At the PBEsol level, a sulfur-for-arsenic substitution in CdGePAs (space group R3m) (1/7 substitution) shows a density of states within about 0.4 eV of the Fermi level of 0.348 states/eV per atom.
At the PBEsol level, Ba2LaPO6 (space group Fm-3m) shows a mean electronic relative permittivity of 4.596, a long-wavelength refractive index (mean over directions) of 2.144 and a birefringence (extraordinary less ordinary index) of 0.000.
At the PBE level, CoNiAl (space group P3m1) shows a net moment of 0.42 μB per atom.
According to r²SCAN, InGaSc2N4 (space group P3m1) has a lattice constant a of 3.463 Å and a lattice constant c of 10.72 Å.
According to PET-OMat-S (machine-learned potential), Co3Cu (space group P-6m2) has an elastic constant C44 of 60.36 GPa.
At the PBEsol level, a neutral tantalum vacancy in CrTaSe4 (space group P-6m2) (24-atom host supercell) (remark: doubtful) shows a density of states within about 0.4 eV of the Fermi level of 0.377 states/eV per atom.
At the SevenNet-0 (machine-learned potential) level, PbSnTe2(11-20) (space group R-3m) (8.9 Å thick film) shows a surface energy of 0.18 J/m².
At the LAK level, ordered Sc0.5In0.5N(110) (space group P4/mmm) (11.4 Å thick film) shows an electron affinity of 3.20 eV.
According to PBEsol, P substituting for S (site 2 of 4) in a sheet of Sn3S4Se2 (1 in 12) (remark: doubtful) has a work function of 5.89 eV.
According to HSE06@PBE, thortveitite-type In2Ge2O7 (space group C2/m) has a theoretical band gap of 3.76 eV. Measurements on In2Ge2O7 (C2/m) find a band gap of 4.43 eV.
At the HSE06 level, HfSn2SiO8 (space group C2) (remark: doubtful: it includes the strain energy of another functional's geometry) shows an energy of mixing from HfSi3O8 and HfSn3O8 in the C2 structure of 15.24 meV/atom.
At the PET-MAD-S 1.6 (machine-learned potential) level, HfTaNb2N4(11-20) (space group P3m1) (7.5 Å thick film) shows a surface energy of 2.72 J/m².
At the revPBE level, a neutral interstitial hydrogen atom in ScInAlN3 (space group P3m1) (24-site supercell, all Δμ = 0 relative to the elemental phases) (remark: doubtful: it includes the strain energy of another functional's geometry) shows a defect formation energy of 2.08 eV.
At the AM05 level, a neutral nitrogen vacancy in Zr3CN2 (space group P-3m1) (24-atom host supercell) shows a density of states within about 0.4 eV of the Fermi level of 0.309 states/eV per atom.
According to PBE, AuCoAs2(11-20) (space group P-3m1) (5.8 Å thick film) has a mean distance to the nearest neighbour of 2.410 Å, a distance between the film's outermost nuclei of 3.887 Å and a shortest distance between two atoms of 2.289 Å.
According to PBEsol, a sheet of Cr2I5Br (remark: doubtful) has an ionization potential of 5.63 eV.